r2SCAN+rVV10 run on slab model of the tetragonal Hf0.5Zr0.5O2 (112) surface (P42/nmc, free-standing, 8 cation layers), indexed on a 3.6 × 3.6 × 5.2 Å cell, Hf and Zr in alternate planes, with 5 H2O taken up on each face per 37 Å² cell (remark: the same calculation in HSE06 missed its lab check; it may have no barrier to the lower form; some molecules are loosely bound and turn easily; sensitive to the arrangement of H; only metastable; the k-mesh can miss a band edge) finished: ionisation potential from the bulk valence band maximum at the higher-vacuum-level face = 6.44 eV, ionization energy from the bulk VBM at the surface with the lower vacuum level = 5.99 eV